ThFeAl<sub>4</sub> in #63
functional: DFT-r2SCAN
r.m.s. velocity on the Fermi surface: 3.60 10⁵ m/s
ħω_p,a: 3.74 eV
plasma frequency ω<sub>p</sub> along b: 1.78 eV
plasma energy along the c direction: 3.35 eV

alpha-CoSn<sub>3</sub>
functional: DFT (LDA)
magnetization M: 0.00 Bohr magnetons per atom